DFT results

O vacancy in low-density a-InGaZnO4 (density 5.53 g/cm³), 168-atom sample no. 8; HSE06 (relaxed in HSE06) (remark: a learned potential made the glass; not checked against measurements); long-range migration barrier from the deepest site (charge +2) 1.25 eV